TaCo2Al (Fm-3m), Pd substituting for Co, 1 in 16 / OFR2 (remark: doubtful: it includes the strain energy of another functional's geometry) / substitution energy 0.55 eV
Cd8S5SeTe2 (No. 25), substitutional Hg impurity at the Cd site (site 1 of 6), substituted fraction x = 1/16 / MACE-MPA-0 (machine-learned potential) / substitution energy 0.78 eV
NbSr6O8 (No. 139), substitutional Cl impurity at the O site (6-fold site), substituted fraction x = 1/16 / optPBE-vdW / substitution energy 4.45 eV
spinel nickel orthogermanate, substitutional Zr impurity at the Ni site, substituted fraction x = 1/8 / DFT-r2SCAN (remark: doubtful) / substitution energy -2.62 eV
Pd2Au7 (P-31m), In substituting for Au (next to 6 Au and 6 Pd), 1 in 21 / DFT-HSE06 (remark: doubtful) / substitution energy -1.49 eV
Co8WNb2Ta (No. 156), substitutional vanadium impurity at the Nb site (next to 12 Co, 1 Nb and 3 W), substituted fraction x = 1/6 / DFT-PBEsol / substitution energy 0.33 eV
Sr2AlNbO6 (Fm-3m), In substituting for Sr, 1 in 8 / AM05 (remark: doubtful: it includes the strain energy of another functional's geometry) / substitution energy 6.02 eV
Zr2TiGeO8 (P2), Al substituting for Ge, 1 in 4 / DFT-PBEsol / substitution energy -1.27 eV
GaAl4AsSb4 (R3m), P substituting for Sb (site 3 of 4), 1 in 28 / DFT-PBEsol / substitution energy -0.72 eV
SrCaPdGa (C2), Ge substituting for Ga, 1 in 7 / DFT-r2SCAN / substitution energy -0.32 eV
Ga2LaSi2 (No. 164), substitutional Sb impurity at the Si site, substituted fraction x = 1/18 / vdW-DF3-opt2 (remark: doubtful: it includes the strain energy of another functional's geometry) / substitution energy -0.12 eV
Al2O3 (aluminium oxide) (No. 60), substitutional Ir impurity at the Al site, substituted fraction x = 1/16 / DFT-HSE06 / substitution energy 6.95 eV